formula  space group  functional  remark  result
MgCoP2O7  P21/c  r2SCAN+U  -  average QTAIM charge of Mg 1.78 e; average QTAIM charge of Co 1.51 e; average QTAIM charge of P 3.90 e; average QTAIM charge of O -1.58 e
monoclinic In2CrF8  C2/m  r2SCAN+U  elastically unstable  C11 187 GPa; C12 66.4 GPa; C13 82.1 GPa; C22 179 GPa; C23 41.0 GPa; C33 85.6 GPa
rhombohedral K4BiPu3S8  R-3m  r2SCAN+rVV10  -  formation energy relative to the convex hull 0.0 meV atom⁻¹; atomization energy per atom 4.35 eV atom⁻¹; volumetric mass density 5.25 g/cm³; energy of formation including the spin-orbit interaction -1.689 eV atom⁻¹
La6Ir2Te3Se  C2/m  r2SCAN+rVV10  -  density of states at the Fermi level with spin-orbit coupling 0.46 per eV per atom
triclinic MgFeF6  P-1  r2SCAN+U  -  C11 57.8 GPa; C12 -9.1 GPa; C13 23.8 GPa; C22 59.0 GPa; C23 28.6 GPa; C33 94.0 GPa
triclinic Y2Mn17C2  P1  DFT (r2SCAN)  -  theoretical bandgap 0.0 eV
tetragonal Zr2TiInO  P4/mmm  DFT (r2SCAN)  -  ε″ (interband, 0.5 eV) 57; ε″ (interband, 0.75 eV) 43; ε″ (interband, 1 eV) 36; ε″ (interband, 1.25 eV) 26; ε″ (interband, 1.5 eV) 24; ε″ (interband, 2 eV) 25
monoclinic CaMo5O8  P21/c  r2SCAN+U  -  average QTAIM charge of Ca 1.68 e; average QTAIM charge of Mo 1.65 e; average QTAIM charge of O -1.24 e